DFT results

According to r2SCAN, BaMg<sub>5</sub>P<sub>4</sub> (space group P-3m1) ([1-100] axis strained uniaxially by +1.5%) has a V/N of 22.3 Å³/atom.

At the PET-OMAD-S (machine-learned potential) level, AlInV<sub>2</sub>O<sub>8</sub> (space group C2/m) shows a V/N of 12.2 Å³/atom.